Simulation summary

Experimentally, NiCl2 (R-3m) has a band gap of 4.7 eV. NiCl$_{2}$ in Imm2 was studied in r²SCAN+U+rVV10, where its theoretical smallest direct gap equals 2.41 eV.